{"formula": "the second intermediate in the aqueous cleavage of the Ge-Ge bond of Ge(GeH3)(OH)F-GeH3 (a cluster model of germanium) by OH⁻", "case": "3 further explicit waters, etchant at 1 mol/L, associative path; at this point: with the bond broken and a new group on the center", "xc": "B3LYP-D4/C-PCM", "interatomic distance r(Ge-Ge) for the bond to the departing group [Å]": 4.204}